{"compound": "MgGa2SnN4", "space_group": "Pmn2_1, No. 31", "method": "r2SCAN, of the electrons alone, at long wavelengths", "birefringence": 0.043, "real part of the refractive index": 2.363}
{"compound": "K2Cd2Ge2O7", "space_group": "C222_1, No. 20", "method": "PBE0, of the electrons alone, at long wavelengths", "birefringence": 0.031, "real part of the refractive index": 1.691}
{"compound": "BaZnO2", "space_group": "P3121", "method": "r2SCAN, of the electrons alone, at long wavelengths", "birefringence": 0.011, "real part of the refractive index": 1.968}
{"compound": "BiCdO2Br", "space_group": "I4mm, No. 107", "method": "r2SCAN, of the electrons alone, at long wavelengths", "birefringence": 0.147, "real part of the refractive index": 2.296}